Crystal; Symmetry; Theory; Result
KGaSb4; Pnma, #62; the study of doping limits (r²SCAN+rVV10, against HSE06's band edges); "n-type doping limit below the conduction-band bottom -0.50 eV; p-type doping limit above the valence-band top -0.32 eV"
Ag2GaAlTe4; I-4; the study of doping limits (r²SCAN, against HSE06's band edges); "n-type doping limit below the conduction-band bottom 0.58 eV; p-type doping limit above the valence-band top -0.26 eV"
Ba4TiSb4; P-43n, #218; the study of doping limits (r²SCAN+rVV10, against HSE06's band edges); "n-type doping limit below the conduction-band bottom 0.12 eV; p-type doping limit above the valence-band top 0.22 eV"
Ca2WO5; P21/c, #14; the study of doping limits (r²SCAN, against HSE06's band edges); "n-type doping limit below the conduction-band bottom 0.07 eV; p-type doping limit above the valence-band top 1.66 eV"
Sb2TeSe2; R-3m, #166; the study of doping limits (r²SCAN+rVV10, against HSE06's band edges); "n-type doping limit below the conduction-band bottom 0.37 eV; p-type doping limit above the valence-band top -0.16 eV"
Zn2SnSiAs4; I-4, #82; the study of doping limits (r²SCAN, against HSE06's band edges); "n-type doping limit below the conduction-band bottom 0.187 eV; p-type doping limit above the valence-band top -0.21 eV"
BaCu2S2; Pnma, #62; the study of doping limits (r²SCAN, against HSE06's band edges); "n-type doping limit below the conduction-band bottom 1.586 eV; p-type doping limit above the valence-band top -0.56 eV"
MgCdSn2P4; I-4, #82; the study of doping limits (r²SCAN, against HSE06's band edges); "n-type doping limit below the conduction-band bottom -0.05 eV; p-type doping limit above the valence-band top 0.51 eV"
AlSiTe; R-3m, #166; the study of doping limits (r²SCAN+rVV10, against HSE06's band edges); "n-type doping limit below the conduction-band bottom 0.39 eV; p-type doping limit above the valence-band top -0.63 eV"
zinc blende CdSe; F-43m, #216; the study of doping limits (r²SCAN+rVV10, against HSE06's band edges); "n-type doping limit below the conduction-band bottom -0.89 eV; p-type doping limit above the valence-band top -0.18 eV"
Cd2SnSiP4; I-4, #82; the study of doping limits (r²SCAN, against HSE06's band edges); "n-type doping limit below the conduction-band bottom 0.25 eV; p-type doping limit above the valence-band top 0.31 eV"
chalcopyrite MgSnAs2; I-42d, #122; the study of doping limits (r²SCAN+rVV10, against HSE06's band edges); "n-type doping limit below the conduction-band bottom -0.20 eV; p-type doping limit above the valence-band top 0.36 eV; lower doping limit -0.20 eV"